compound	space group	system	theory	result
ordered MgGa1.5Al0.5O4	C2/m	V_{O}^0 (next to 1 Al, 2 Ga and 1 Mg), 28-atom cell, μi = μi(pure element)	SevenNet-0+D3(BJ) (machine-learned potential)	E_f 5.60 eV
Hf5Ge3	P63/mcm	W_{Hf} (8-fold site), 1 out of 20	optB88-vdW	density of states within about 0.4 eV of the Fermi energy 0.504 states/eV per atom